crystal, method, remark, excess energy of Si on a substitutional site over the most favorable Si configuration there [eV], relative stability of the Si_Ir–V_Ir pair (energy above the most stable Si state there) [eV]
Si diffusion along the Σ11 (113)[1-10] symmetric tilt grain boundary in fcc Ir, DFT-PBEsol, the same calculation in r2SCAN missed its lab check, 0.00, 1.41